Calculated properties

Si: silicon with 5 H added, structure 84d7ce | PBEsol | energy from the start -0.92 eV